compound	case	theory	remark	mean ICOHP of the intact back bonds to Ru before the modification (surface Al bonded to 3 F of the added atoms) [eV]	mean ICOHP of the intact back bonds to Ru after the modification (surface Al bonded to 3 F of the added atoms) [eV]
initially bare RuAl(110), after adsorbing 23.9 F per nm²	1.00 nm² cell	r2SCAN+rVV10	a rebuilt layer, which a real surface needn't reach; from a provisional projection; r2SCAN+rVV10's magnetism here may be an artefact	-1.52	-3.30